Ru (space group P63/mmc, #194), Mn substituting for Ru at the I2 intrinsic stacking fault on (0001) by r²SCAN (remark: this method missed its lab check) → Δγ per 1% of sites (dilute random solution estimate) -15.8 mJ/m²
Au (space group Fm-3m), Ti on Au's site at the coherent twin boundary on (111) by r²SCAN (remark: this method missed its lab check) → Δγ per 1% of sites (dilute random solution estimate) 1.9 mJ/m²
Ir (space group Fm-3m, #225), palladium replacing iridium at the intrinsic stacking fault on the (111) plane by r²SCAN (remark: this method missed its lab check) → Δγ per 1% of sites (dilute random solution estimate) -5.9 mJ/m²
Cu (space group Fm-3m, #225), tellurium replacing copper at the intrinsic stacking fault on the (111) plane by r²SCAN (remark: this method missed its lab check) → Δγ per 1% of sites (dilute random solution estimate) -13.1 mJ/m²
Rh (space group Fm-3m, #225), La_Rh at the (111) CTB by r²SCAN (remark: this method missed its lab check) → Δγ per 1% of sites (dilute random solution estimate) -8.6 mJ/m²